DFT results

GaPt8Si2 [C2/m]
functional: DFT (r2SCAN)
electron occupation of the 5d subshell per platinum atom: 9.0
occupied Pt 5d band centre relative to E_F: -3.42 eV
electron occupation of the 4s subshell per gallium atom: 1.2
occupied Ga 4s band centre relative to E_F: -7.68 eV
electron occupation of the 4p subshell per gallium atom: 2.2
occupied Ga 4p band centre relative to E_F: -4.54 eV

BiGeLa [Cmcm]
functional: r2SCAN+rVV10
electron occupation of the 5d subshell per lanthanum atom: 2.1
occupied La 5d band centre relative to E_F: -2.20 eV
electron occupation of the 4f subshell per lanthanum atom: 0.2
occupied La 4f band centre relative to E_F: -1.41 eV
electron occupation of the 4s subshell per germanium atom: 1.4
occupied Ge 4s band centre relative to E_F: -8.13 eV

La6Rh2O [P21/c]
functional: DFT (r2SCAN)
electron occupation of the 5d subshell per lanthanum atom: 2.0
occupied La 5d band centre relative to E_F: -1.59 eV
electron occupation of the 4f subshell per lanthanum atom: 0.2
occupied La 4f band centre relative to E_F: -1.79 eV
electron occupation of the 4d subshell per rhodium atom: 8.3
occupied Rh 4d band centre relative to E_F: -2.65 eV

C18H20N6O10 [C2]
functional: r2SCAN+rVV10
electron occupation of the 2p subshell per nitrogen atom: 2.9
centroid of the occupied N 2p PDOS (E_VBM = 0): -5.86 eV

Ag2Ca2Si [C2/c]
functional: DFT (r2SCAN)
electron occupation of the 4d subshell per silver atom: 9.8
occupied Ag 4d band centre relative to E_F: -5.51 eV
electron occupation of the 3p subshell per silicon atom: 4.0
occupied Si 3p band centre relative to E_F: -2.37 eV

Ca3Si3Zn2 [Cmcm]
functional: DFT (r2SCAN)
electron occupation of the 3d subshell per zinc atom: 10
occupied Zn 3d band centre relative to E_F: -7.97 eV
electron occupation of the 3p subshell per silicon atom: 4.0
occupied Si 3p band centre relative to E_F: -2.64 eV

Co2SiSr [P63/mmc]
functional: DFT (r2SCAN)
electron occupation of the 3d subshell per cobalt atom: 7.9
occupied Co 3d band centre relative to E_F: -2.55 eV
electron occupation of the 3p subshell per silicon atom: 3.6
occupied Si 3p band centre relative to E_F: -3.30 eV

IGZO (ZnInGaO4) [Cmcm]
functional: DFT (r2SCAN)
electron occupation of the 3d subshell per zinc atom: 9.9
centroid of the occupied Zn 3d PDOS (E_VBM = 0): -4.63 eV
electron occupation of the 5s subshell per indium atom: 0.5
centroid of the occupied In 5s PDOS (E_VBM = 0): -5.24 eV
electron occupation of the 5p subshell per indium atom: 0.7
centroid of the occupied In 5p PDOS (E_VBM = 0): -3.62 eV

Mg5Zr [P-1]
functional: DFT (r2SCAN)
electron occupation of the 4d subshell per zirconium atom: 3.7
occupied Zr 4d band centre relative to E_F: -1.18 eV

Br2HPa [R3m]
functional: r2SCAN+rVV10
electron occupation of the 4p subshell per bromine atom: 5.1
occupied Br 4p band centre relative to E_F: -5.26 eV

KAmHfZrO6 [Cm]
functional: DFT (r2SCAN)
electron occupation of the 3p subshell per potassium atom: 5.9
centroid of the occupied K 3p PDOS (E_VBM = 0): -12.35 eV
electron occupation of the 6d subshell per americium atom: 1.1
centroid of the occupied Am 6d PDOS (E_VBM = 0): -3.64 eV
electron occupation of the 5f subshell per americium atom: 6.2
centroid of the occupied Am 5f PDOS (E_VBM = 0): -0.61 eV

Ca3Ga3Mg [Cmcm]
functional: DFT (r2SCAN)
electron occupation of the 4s subshell per gallium atom: 1.5
occupied Ga 4s band centre relative to E_F: -6.00 eV
electron occupation of the 4p subshell per gallium atom: 3.1
occupied Ga 4p band centre relative to E_F: -1.70 eV